Calculated properties

DFT-r2SCAN gives a random substitutional alloy of Fe1.5Cu1.5Sn [P6_3/mmc] an average Fe–Fe nearest-neighbor distance of 2.63 angstrom, an average Fe–Cu bond length of 2.72 angstrom, an average Fe–Sn bond length of 2.77 angstrom, an average Cu–Cu nearest-neighbor distance of 2.68 angstrom and an average Cu–Sn bond length of 2.74 angstrom. r2SCAN+rVV10 gives a random substitutional alloy of In3.5Ga3.5Te10 [R32] an average In–Ga bond length of 2.63 angstrom, an average In–Te bond length of 2.82 angstrom and an average Ga–Te bond length of 2.65 angstrom. DFT-r2SCAN predicts that a random substitutional alloy of ScxBi1−xVO4 (x = 0.75) [I4_1/amd] has an average Sc–O bond length of 2.26 angstrom and an average Bi–O bond length of 2.41 angstrom. DFT-r2SCAN gives a random substitutional alloy of GaxFe1−xN (x = 0.5) [F-43m] an average Ga–N bond length of 1.94 angstrom and an average Fe–N bond length of 1.95 angstrom. r2SCAN+U predicts that a random substitutional alloy of YxGd1−xTiO3 (x = 0.25) [Pnma] has an average Y–O bond length of 2.44 angstrom and an average Gd–O bond length of 2.47 angstrom. r2SCAN+U predicts that a random substitutional alloy of BaMo0.2Zr0.8(PO4)2 [C2/m] has an average Mo–O bond length of 2.03 angstrom and an average Zr–O bond length of 2.08 angstrom. r2SCAN+rVV10 gives a random substitutional alloy of Sb1−xBix (x = 0.25) [R-3m] an average Sb–Sb nearest-neighbor distance of 2.92 angstrom, an average Sb–Bi bond length of 3.00 angstrom and an average Bi–Bi nearest-neighbor distance of 3.06 angstrom. DFT-r2SCAN predicts that a random alloy of Ge0.976Hf0.024O2 [P42/mnm] has an average Ge–O bond length of 1.89 angstrom and an average Hf–O bond length of 2.03 angstrom. r2SCAN+rVV10 predicts that a random substitutional alloy of CuAlTeS [I-42d] has an average Cu–Te bond length of 2.57 angstrom, an average Cu–S bond length of 2.33 angstrom, an average Al–Te bond length of 2.59 angstrom and an average Al–S bond length of 2.30 angstrom. r2SCAN+rVV10 predicts that a random alloy of PbTe0.114S0.886 [Fm-3m] has an average Pb–Te bond length of 3.15 angstrom and an average Pb–S bond length of 2.99 angstrom. r2SCAN+rVV10 predicts that a random substitutional alloy of InxAl1−xAs (x = 0.489) [F-43m] has an average In–As bond length of 2.62 angstrom and an average Al–As bond length of 2.47 angstrom. DFT-r2SCAN predicts that a random substitutional alloy of Sr(ScxTb1−x)2S4 (x = 0.25) [Pnma] has an average Sc–S bond length of 2.63 angstrom and an average Tb–S bond length of 2.74 angstrom. DFT-r2SCAN gives a random substitutional alloy of FeAl1−xSix (x = 0.5) [Pm-3m] an average Fe–Al bond length of 2.45 angstrom, an average Fe–Si bond length of 2.39 angstrom, an average Al–Al nearest-neighbor distance of 2.77 angstrom, an average Al–Si bond length of 2.77 angstrom and an average Si–Si nearest-neighbor distance of 2.84 angstrom. DFT-r2SCAN predicts that a random alloy of Zr0.75Y0.25B12 [Fm-3m] has an average Zr–B bond length of 2.75 angstrom and an average Y–B bond length of 2.77 angstrom. r2SCAN+U predicts that a random alloy of GdTi0.75Mn0.25O3 [Pnma] has an average Ti–O bond length of 2.03 angstrom and an average Mn–O bond length of 2.15 angstrom. DFT-r2SCAN predicts that a random substitutional alloy of MnAl1−xGax (x = 0.5) [P4/mmm] has an average Mn–Al bond length of 2.68 angstrom, an average Mn–Ga bond length of 2.67 angstrom, an average Al–Al nearest-neighbor distance of 2.77 angstrom, an average Al–Ga bond length of 2.77 angstrom and an average Ga–Ga nearest-neighbor distance of 2.80 angstrom.